DFT results

LDA predicts that neutral tellurium on the selenium site in hexagonal ZrSeTe [P-6m2] (24-atom cell, from the pure elements) (remark: doubtful: it includes the strain energy of another functional's geometry) has a formation energy of 0.64 eV. GGA-PBE predicts that Ge substituting for Al in InAlO3 [R3c] (1 in 8) has a lattice constant a of 5.229 Å, a lattice constant c of 13.54 Å, a mean distance from the doped site to its 6 nearest neighbours of 1.956 Å and a change in volume per atom of 1.369 %. LDA gives tetragonal SrNbO3 [P4/mbm] a formation energy of -3.29 eV/atom. SevenNet-0 (machine-learned potential) predicts that rhombohedral CdHgSTe(11-20) [R3m] (8.7 Å film) has a surface energy of 0.07 J/m2.